At the r²SCAN+rVV10 shifted to the HSE06 gap level, Zr2At3Cl3 (Amm2, No. 38) shows a refractive index at 589 nm of 1.77.

According to r2SCAN meta-GGA, Sr2Pt3AuGe4 (P-4m2, No. 115) has a size of the Au NMR quadrupolar coupling C_Q of 100 MHz and an Au NQR frequency ν_NQR (highest line) of 50.1 MHz.